Simulation summary

Calculations on a (010)-oriented surface of rhodium(III) oxide(II) (7.7 Å thick) with DFT-r2SCAN yield a work function of 5.57 eV.

With SevenNet-0 (machine-learned potential), we obtain for Li substituting for Ti (site 1 of 2) in BaTiO3 (space group C2221) (1 in 6) a substitution energy of 8.62 eV.

Calculations on TiCu$_{7}$Au$_{2}$ (space group C2/m) with DFT-r2SCAN yield a formation energy of -0.07 eV/atom.

Calculations on the point defect $\mathrm{Cl_{O}}$ (site 3 of 3) in Sc$_{3}$NO$_{3}$ (space group P2$_{1}$/m) (1 out of 12) with r²SCAN+rVV10 yield a substitution energy of 4.69 eV.

With vdW-DF2, we obtain for a thin (100)-oriented layer of SrZnAsF (approximately 8 Å thick, with P on the outermost As sites) an ionization energy of 3.92 eV.

Calculations on sodium tin bromide (space group Cmc2$_{1}$) with r²SCAN+rVV10 yield a formation energy of -1.36 eV/atom.

With DFT-HSE06, we obtain for a (110)-oriented surface of RuSn$_{4}$ (space group Ccce) (11.0 Å thick) a work function of 4.30 eV.

Calculations on the point defect $\mathrm{Pd_{Al}}$ (next to 9 Al and 3 Mn) in gamma2-Mn$_{5}$Al$_{8}$ (space group R3m) (1 out of 16) with MACE-MPA-0 (machine-learned potential) yield a substitution energy of -1.33 eV.

Calculations on the point defect $\mathrm{I_{Te}}$ in Ag$_{2}$ZnSiTe$_{4}$ (space group I-4) (1 out of 20) with DFT-r2SCAN yield a lattice constant a of 6.342 Å, a lattice constant c of 12.03 Å, a mean distance from the doped site to its 4 nearest neighbours of 2.921 Å and a change in volume per atom of 1.186 %.

With PET-MAD-S 1.6 (machine-learned potential), we obtain for a (110)-oriented surface of CuSnSb (space group F-43m) (11.4 Å thick) a surface energy of 0.43 J/m2.

With DFT (LDA), we obtain for a (110)-oriented surface of MnFe$_{2}$Ge (space group Fm-3m) (4.0 Å thick) a work function of 3.82 eV.

With DFT-PBEsol, we obtain for Y6P5Bi (space group C2/m) a density of states within about 0.4 eV of the Fermi level of 0.167 states/eV per atom.